[PBEsol] L21 Ni2CuSn, +3% uniaxial strain along [110], other dimensions held: calculated Eg = 0.0 eV
[PBEsol0] AgCuHgSnTe4 in I-4, +3% uniaxial strain along [100] (remark: doubtful: the run may have ended in a false, metastable or unconverged electronic or spin state): calculated Eg = 0.2 eV